DFT results

Experimentally, unstrained WO3 (P21/c) has an electron mass of 0.9 m_e (298 K, approximate value). Calculations on alpha-tungstic oxide [P4/ncc, tetragonal] (uniaxial ε_[001] = +1.5%, ε⊥ = 0) with r²SCAN (remark: doubtful) yield an average electron effective mass of 0.30 m0. With r²SCAN, we obtain for PNO [Cc] an average electron effective mass of 1.02 m0. With rVV10, we obtain for CH7N7O4 [Pc, monoclinic] (remark: doubtful) an average electron effective mass of 5.92 m0. In experiments on SnO2 (P42/mnm), the electron mass is 0.3 m_e (density-of-states). With DFT-LDA, we obtain for anatase-type stannic oxide an average electron effective mass of 0.22 m0. Calculations on calcium orthoplumbate [I4/mmm, tetragonal] (constrained to the Ca2ZrO4 lattice) with HSE yield an average electron effective mass of 0.39 m0. With mTASK, we obtain for C26H26S2 [P-1] (at 3 GPa) (remark: doubtful) an average electron effective mass of 2.98 m0. Calculations on potassium hexafluoroantimonate(V) [R-3, rhombohedral] with HISS yield an average electron effective mass of 0.76 m0. Calculations on alpha-Zn2V2O7 [C2/c] (at 1.5 GPa) with GGA-PBEsol (remark: doubtful) yield an average electron effective mass of 2.31 m0.